Calculations on WLu2O3F6 (P3c1, No. 158) with DFT-r2SCAN yield a computed band gap of 4.61 eV.